a Si dangling bond backed by two C and one N near the nitrided SiO$_2$/4H-SiC(11-20) interface (0.6 Å into the 4H-SiC from interface 1, total charge 0, reaction: Si• + H2 → Si-H + H) was studied in HISS (remark: one path at one site in one model; the same calculation in HSE06 missed its lab check), where its forward barrier equals 0.55 eV, its reverse barrier equals 0.07 eV and its reaction energy (final less initial state) equals 0.48 eV.

Within ωB97M-V/SMD//B3LYP-D4, the splitting of the silicon model compound Si(SiH$_3$)$_2$(OH)-SiH$_3$ at the Si-Si bond by the H$_2$F$_3$⁻ anion in water (3 additional explicit H₂O, etchant at 1 mol L⁻¹, associative reaction path) (remark: this method missed its lab check; in ωB97M-V/SMD it lies below a neighboring minimum, so is no barrier from that side) is found to have a Gibbs energy of the third transition state relative to the separated reactants (Si-F forms and 5 H transfers, 25 °C) of 65.8 kJ/mol.

the O-loss channel forming SnI$_2$⁻ in DEA to gaseous SnOI$_2$ was studied in B2GP-PLYP-D3(BJ)//ωB97X-D3(BJ) (remark: not checked against measurements), where its thermochemical threshold energy at 0 K equals 0.71 eV.

Within DD-RSH-CAM, As$_\text{Al}$ in ordered Sc$_{0.125}$Al$_{0.875}$N [Cm] (alloy with ordered site occupancy, 2a crystallographic site with 4 adjacent nitrogen atoms, 1.91 Å away on average) is found to have a transition level above valence band (+2/0) of 3.61 eV, a transition level below conduction band (+2/0) of 2.41 eV, a transition level above valence band (0/-2) of 4.78 eV and a transition level below conduction band (0/-2) of 1.23 eV.